NbI4 (Cmc21): calculated and measured properties

Formation energy
- calculated, r2SCAN+rVV10: -0.573 eV/atom
- calculated, r2SCAN+D4: -0.578 eV/atom
- lab: -260 kJ/mol, or -0.539 eV/atom (formation enthalpy)

Density
- calculated, r2SCAN+rVV10: 5.49 g/cm³
- calculated, r2SCAN+D4: 5.3 g/cm³
- lab: 5.6 g/cm³ (orthorhombic, 298 K)
- lab: 5.64 g/cm³